Simulation summary

| formula | symmetry | method | result |
|---|---|---|---|
| Al12 Ca1 Pt6 | R-3m, no. 166 | r²SCAN | C11 214 GPa; C12 84.6 GPa; C13 75.8 GPa; C33 231 GPa; C44 74.1 GPa; C14 -15.3 GPa |
| ScZr2Ir | Immm | r²SCAN | ΔEf -0.5 eV/atom |